Simulation summary

When the (01-12) rhombohedral PdHfF6 surface in R-3, No. 148 is calculated with DFT-r2SCAN, the ionisation energy is 8.33 eV.
We ran DFT-r2SCAN on the (20-1) monoclinic aluminium orthoborate surface in C2/m, No. 12 and found that its ionisation energy is 6.95 eV.